crystal & space group & functional & remark & energy of mixing from HfSiO4 and HfSnO4 in the I41/amd structure [meV/atom] \\
\hline
Hf2SnSiO8 & I-4m2 & DFT-PBEsol & doubtful: the cell and its end members may not have kept one structure & 34.86 \\